According to r²SCAN, Sc2Ti2O7 in No. 12 has an a-axis lattice thermal conductivity at 300 K (r2SCAN, phonon BTE) of 7.76 W/m·K, a phonon thermal conductivity along b at 300 K from r²SCAN Boltzmann transport calculations of 6.42 W/m·K, a c-axis κ_lat at 300 K from first-principles Boltzmann transport (r²SCAN) of 6.64 W/m·K, a Λ at κ_cum/κ_L = 0.5 (r2SCAN phonon BTE, 300 K) of 42.5 nm, an average LTC at 300 K excluding isotope scattering, from r2SCAN Boltzmann transport calculations of 6.94 W/m·K and a τ_4ph⁻¹/τ_tot⁻¹ for heat-carrying modes (r2SCAN-BTE, T = 300 K) of 13.0 %.